According to r²SCAN, Ca2RhIr3Ge4 in P-4m2 has a mean Bader basin volume (Ca) of 13.1 Å³, a mean Bader basin volume (Rh) of 19.3 Å³, a mean Bader basin volume (Ir) of 24.0 Å³ and a mean Bader basin volume (Ge) of 15.5 Å³.

At the r²SCAN level, Sr₂AlSn₃ in Cm shows an absorption of a small sphere in water (400 to 700 nm) of 13 μm²/μm³ and an absorption of a small sphere in water (700 to 1350 nm) of 5.5 μm²/μm³.

According to r²SCAN, LaIr₂Al₂ in I4/mmm has an energy of formation of -0.93 eV per atom.

According to r²SCAN, Y₅ZnS₄ in I4/m has a shear modulus of 52.9 GPa, a Young's modulus of 131 GPa, a Poisson ratio of 0.24, a density of 4.83 g/cm³, a hydrostatic bulk modulus of 84.5 GPa and a universal anisotropy index of 0.87.

According to r²SCAN+rVV10, Cs₃GaTe₃ in C2/m has a nearest neighbours (Ga–Te) of 2.60 Å and a nearest neighbours (Cs–Te) of 3.70 Å.

According to r²SCAN, MgSnF₄ in Cmc2₁ has a nearest neighbours (Mg–F) of 1.90 Å and a nearest neighbours (Sn–F) of 2.11 Å.

At the r²SCAN level, CoMn2S4 in Fd-3m shows a log moment slope with log volume of 0.72 and a hydrostatic bulk modulus of 75.3 GPa.

According to r²SCAN+U, BaScPuO₆ in P3̄1c has a net moment of 0.11 μB per atom.

According to r²SCAN, SrAu₃Zn₂ in Cmcm has an absorption of a small sphere in water (400 to 700 nm) of 22 μm²/μm³ and an absorption of a small sphere in water (700 to 1350 nm) of 4.4 μm²/μm³.

According to r²SCAN, Ba₂Pt₉Ga₁₆ in Immm has an energy of formation of -0.71 eV per atom.

According to r²SCAN, La₃MnAl₃Sn₂ in P6̄2m has a quadrupole coupling size (Mn) of 30.2 MHz, a highest NQR line (Mn) of 9.07 MHz, a field gradient Vzz (Al) of -1.76 ×10²¹ V/m², a field gradient's asymmetry (Al) of 0.24, a quadrupole coupling size (Al) of 6.24 MHz and a highest NQR line (Al) of 1.85 MHz.

According to r²SCAN shifted to the HSE06 gap, RbKBeH₄ in Cmcm has a refractive index at 589 nm (along a) of 1.62, a refractive index at 589 nm (along b) of 1.62 and a refractive index at 589 nm (along c) of 1.63.